Calculated properties

Tl4SiS4 (Cc) by HSE → computed energy band gap 2.4 eV; vs experimental value: Tl4SiS4 (phase not stated): band gap 2.2 eV